Calculated properties

| compound | symmetry | case | functional | remark | atomic volume [Å³ per atom] |
|---|---|---|---|---|---|
| Ba2ZrTiO6 | Amm2 | -1.5% biaxial strain in the (001) plane | PET-OMat-S (machine-learned potential) | - | 14 |
| MgYLuO4 | I4mm | - | SevenNet-0 (machine-learned potential) | - | 12 |
| rhombohedral Cr2S3 | - | - | PBE | not the ground state | 18 |
| BaPbOS | R3m | -1% uniaxial strain along [0001] | RPBE | - | 26 |